Simulation summary

We ran TM on a neutral Au-on-In antisite defect (9-fold site) in Ni3AuIn2 (space group P-6m2) (36-atom cell, chemical potentials of the pure elements) (remark: doubtful: it includes the strain energy of another functional's geometry) and found that its formation enthalpy is 1.37 eV.

We ran PBEsol+SOC on UCoP2(100) surface (space group P4/nmm) (thickness t = 7.3 Å) (remark: doubtful) and found that its E_vac − EF is 4.07 eV.

When Hf substituting for Sc (5-fold site) in Sc2Zn2O5 (space group R3m) (1 in 8) is calculated with DFT (r2SCAN), the unit-cell parameter a is 3.355 Å, the unit cell dimension c is 34.10 Å, the average distance from the dopant site to its 5 nearest neighbors is 2.006 Å and the atomic volume change ΔΩ/Ω0 is 0.930 %.

We ran mBEEF on Sc3S2(0001) surface (space group R-3c) (thickness t = 11.7 Å) and found that its calculated bandgap energy is 0.00 eV.

When an atomically thin sheet of NbSn2PtS8 (space group P2/m) (1 layer thick) is calculated with r2SCAN+D3(BJ)+SOC, the formation enthalpy is -0.59 eV per atom.

We ran DFT (r2SCAN) on Nb4VC5 (space group C2/m) and found that its volume is 10.9 Å³ per atom.

We ran PBEsol+DMFT on Br substituting for O in Ni2GeO4 (space group Fd-3m) (1 in 16) and found that its long-time d-shell moment in the paramagnet (maximum over sites) is 1.876 μ_B and its largest equal-time local magnetic moment of any d shell is 1.910 μ_B.

We ran r2SCAN+rVV10 on LaNiGe (space group P63/mmc) and found that its average DOS within approximately ±0.2 eV of the Fermi level is 1.010 states/eV per atom.

When a neutral missing F atom in Mg2PbF6 (space group P-31m) (27-atom cell, chemical potentials of the pure elements) is calculated with DFT (r2SCAN), the formation enthalpy is 6.24 eV.

We ran MGGAC on a neutral missing H atom (site 1 of 4) in AgC2N2H4S (space group P-1) (supercell size: 60 atoms) and found that its net spin magnetisation per cell is 1.012 μ_B and its maximum local spin moment is 0.521 μ_B.

When SbAsTe3 (space group Pnma) is calculated with PET-OMAD-S+D3(BJ) (machine-learned potential), the formation enthalpy is -0.05 eV per atom.

We ran DFT (r2SCAN) on Ta at the Y position (15-fold site) in Y2Co12P7 (space group P-6) (1/4 substitution) (remark: doubtful: the cells may differ in a second way, such as a distortion that only some of them made, so their differences needn't come from the stated change) and found that its net spin magnetisation per cell is 16.05 μ_B.